Computed values

r2SCAN+rVV10 run on Si4O5N2/Si(001) interface, Si dangling bond (backed by three Si, a model of the Pb1 centre) near the interface, 1.0 Å into the Si from interface 2, total charge 0, reaction: Si• + H2O → Si-OH + H (remark: one path at one site in one model; the bonds that change differ from those named; the released atom ends up bonded, not free; not checked against measurements) finished: relative energy of the transition state (zero: separated neutral dangling bond and H2O gas molecule) = 0.86 eV, final-state energy, EFS, with the bare neutral dangling bond and H2O in the gas phase as the energy zero = 0.36 eV
LC-ωPBE run on near-interfacial In DB backed by one O and two P in the Al2O3/InP(001) heterostructure (In-terminated substrate), 0.4 Å into the InP from interface 2, the lower cation-terminated (001) face of InP against Al2O3, total charge 0, reaction: In• + H2O → In-OH + H (remark: one path at one site in one model; the released atom ends up bonded, not free; not checked against measurements) finished: relative energy of the transition state (zero: separated neutral dangling bond and H2O gas molecule) = 0.94 eV
r2SCAN+rVV10 run on a Si dangling bond (backed by two O and one Si) near the interface of SiO2 on Si(001) (model 2), 0.9 Å into the amorphous SiO2 from interface 1, total charge 0, reaction: Si• + H2O → Si-OH + H (remark: one path at one site in one model; the bonds that change differ from those named; not checked against measurements) finished: relative energy of the transition state (zero: separated neutral dangling bond and H2O gas molecule) = 0.04 eV, final-state energy, EFS, with the bare neutral dangling bond and H2O in the gas phase as the energy zero = -0.49 eV
DFT (r2SCAN) run on SiO2 on Si0.75Ge0.25(110) with the in-plane lattice parameter of the Si0.75Ge0.25 fixed to that of Si, Si dangling bond (backed by three Si, a centre of the Pb family) near the interface, 0.9 Å into the Si0.75Ge0.25 from interface 1, total charge 0, reaction: Si• + H2O → Si-OH + H (remark: one path at one site in one model; the bonds that change differ from those named; the released atom ends up bonded, not free; not checked against measurements) finished: relative energy of the transition state (zero: separated neutral dangling bond and H2O gas molecule) = 0.63 eV, final-state energy, EFS, with the bare neutral dangling bond and H2O in the gas phase as the energy zero = -0.13 eV